Calculated properties

cubic Bi2O3 in Fd-3m
functional: r2SCAN+rVV10
E_ST(h⁺): 0.60 eV
self-trapped hole level depth: 1.51 eV

antiperovskite La3SnC
functional: r2SCAN+rVV10
cell volume per atom: 28.1 A^3/atom

rhombohedral ordered Mg0.2Zn0.8Al2O4 in R3m
functional: DFT-r2SCAN
shear elastic modulus: 104 GPa
Young's modulus (Y): 268 GPa

hexagonal BaLaMg4Cu18 in P-6m2
functional: DFT-r2SCAN
surface energy for the energetically favored orientation and termination: 0.20 J m⁻²
work function Φ for the most stable facet and termination: 2.19 eV

hexagonal LaNi6Ge4 (0001) in P-6m2, no spin
functional: DFT-r2SCAN
γ_surf: 1.44 J m⁻²

tetragonal Al4SnTe4 in I-4
functional: r2SCAN+rVV10
mass density: 4.39 g/cm3
E_hull (compound itself excluded from the hull): -2 meV/atom
atomization energy per atom: 3.56 eV/atom

trigonal Mg3Ta2Mo2Si2N10 (0001) in P-3m1
functional: DFT-r2SCAN
γ_surf: 0.06 J m⁻²

triclinic Sr2La2Mg2TaSbO12 (011) in P1
functional: DFT-r2SCAN
γ_surf: 1.44 J m⁻²

tetragonal AcCdAsSe in I-4m2
functional: r2SCAN+rVV10
E_f: -1.33 eV/atom

CdS in Cmmm
functional: DFT-r2SCAN
magnetic moment per atom: 0.00 μ_B/atom

orthorhombic BaTa2O6 in Pbam
functional: DFT-r2SCAN
E_ST(h⁺): 0.47 eV
self-trapped hole level depth: 1.67 eV

monoclinic Cs2NaTaTe4 in C2/c
functional: r2SCAN+rVV10
magnetic moment per atom: 0.00 μ_B/atom

monoclinic Zn2Ta2NF11 in C2
functional: DFT-HSE06
cell volume per atom: 15.7 A^3/atom

tetragonal TaMo2Ga in P4/nmm
functional: DFT-PBEsol
bulk elastic modulus: 206 GPa

Gd12Al12O35 in Pm
functional: DFT-r2SCAN
mass density: 7.41 g/cm3
E_hull (compound itself excluded from the hull): 25 meV/atom
atomization energy per atom: 6.76 eV/atom

rhombohedral AgNb2Se4 (0001) in R-3m
functional: r2SCAN+rVV10
E_vac − E_F: 5.54 eV

hexagonal LiSrAs in P-6m2
functional: DFT-r2SCAN
mass density: 3.89 g/cm3
E_hull (compound itself excluded from the hull): 91 meV/atom
atomization energy per atom: 3.20 eV/atom

tetragonal CsNiAl2Si in P4/nmm
functional: r2SCAN+rVV10
bulk elastic modulus: 30 GPa

monoclinic TiTa5Re10N24 in C2/m
functional: DFT-r2SCAN
E_f: -0.55 eV/atom

tetragonal Y2O2Te in I4/mmm
functional: G0W0 with spin-orbit coupling
calculated energy band gap: 2.24 eV

trigonal Ti4Pt2B9 in P3m1
functional: DFT-r2SCAN
magnetic moment per atom: 0.00 μ_B/atom

tetragonal VBO4 in I-4
functional: DFT-HSE06
cell volume per atom: 14.6 A^3/atom

orthorhombic ScPd7 in Cmmm
functional: DFT-r2SCAN
E_form of the lowest-energy stoichiometric antisite pair: 0.12 eV

monoclinic ordered LaIn0.5Al0.5TaO5 in C2/c
functional: DFT-r2SCAN
cell volume per atom: 13.7 A^3/atom

monoclinic CaHf2ZrN4 in P2/m
functional: DFT-r2SCAN
E_f: -1.86 eV/atom

hexagonal TaPt7 in P-6m2
functional: DFT-r2SCAN
bulk elastic modulus: 276 GPa

Ba5IrPtInB in Ima2
functional: a learned potential, on a structure that the potential relaxed and DFT didn't
mean atomic volume of the structure optimised with a machine-learned potential and not with DFT: 35.46 A^3/atom
MLIP formation energy (MLIP-relaxed structure, no DFT relaxation): -0.301 eV/atom
MLIP energy above competing phases (MLIP-relaxed structure, no DFT relaxation): 159 meV/atom

rhombohedral ScBS3 in R-3
functional: DFT-r2SCAN
magnetic moment per atom: 0.00 μ_B/atom

tetragonal Ti2Si3As in I-4m2
functional: DFT-r2SCAN
shear elastic modulus: 97 GPa
Young's modulus (Y): 234 GPa

tetragonal Li2Ag8Pb5Mg5S20 in I-4
functional: DFT-r2SCAN
shear elastic modulus: 31 GPa
Young's modulus (Y): 80 GPa

monoclinic CsBeSi3P5 in C2/c
functional: DFT-r2SCAN
bulk elastic modulus: 55 GPa

tetragonal Ge11Se20F4 in P-4
functional: G0W0 with the Wannier-Mott model (from r2SCAN)
remark: with the binding by the Wannier-Mott model
calculated optical gap E_opt from G_0W_0 plus the Bethe-Salpeter equation: 2.71 eV
G0W0-BSE energy of the first direct exciton: 2.71 eV